Calculated properties

| compound | system | functional | remark | result |
|---|---|---|---|---|
| amorphous mixed oxide of indium, gallium and zinc in the atomic proportions 1:2:1 | O atom (bonded to 2 In, 1 Ga and 1 Zn; 3.92 Å from the defect) at an O vacancy holding two H (charge +2; as one H on metal and a hydroxyl; the missing O was bonded to 2 Ga and 1 Zn; nearest metals Ga at 1.7 Å, Zn at 2.1 Å, Ga at 2.9 Å, Ga at 3.1 Å and Zn at 3.3 Å) | LAK on r²SCAN geometries | such values missed their lab check; a learned potential made the glass; includes a lasting rearrangement of the glass | NQCC C_Q for ¹⁷O -1.86 MHz |
| O vacancy–F complex in the interface region of Al₂O₃ on the Ga-terminated (001) surface of GaAs | 0.1 Å into the amorphous Al2O3 from interface 1, the upper cation-terminated (001) face of GaAs against Al2O3 | TASK | one site in one model; the same calculation in HSE06 missed its lab check | (+1/-1) charge transition level above the VBM of GaAs 1.07 eV |
| diamond (C) | interstitial Al atom (Alᵢ), charge -1 | PBEsol (partly with r²SCAN force constants) + T-matrix | not checked against measurements; from a small supercell, whose images affect the defect strongly | lowest resonant phonon-scattering frequency, sharp or broad, from the scattering phase shifts 9.8 THz |
| a regular Ge-Ge bond near the interface of nitrided GeO2 on Ge(001) | 0.1 Å into the amorphous GeO2 from interface 2, at a site bonded to 3 Ge + 1 O, Fermi level at the VBM of Ge | DFT-HSE06 | one site in one model; not checked against measurements | formation energy referenced to the neutral as-built site, charge state 0 0.00 eV; formation energy referenced to the neutral as-built site, charge state -2 2.51 eV |